O_i in low-density a-InGaZnO4 (ρ = 5.53 g/cm³), at a site where it rests at charge 0 as a peroxide ion, with O bonded to Zn at 1.89 Å, In at 2.10 Å, and O bonded to Ga at 1.88 Å, Zn at 2.13 Å by HISS (remark: a learned potential made the glass; not checked against measurements, and a related check on crystals missed; one site in one model; includes a lasting rearrangement of the glass) → trap depth Ec − Et (0/2-) 1.26 eV, trap level Et − Ev (0/2-) 2.04 eV